{"formula": "NbW₂MoS₈", "sg": "Imm2", "case": "under uniaxial strain of -1.5% in the [001] direction", "xc": "PBE+D3(BJ)", "volume per atom [Å³ per atom]": 17.4}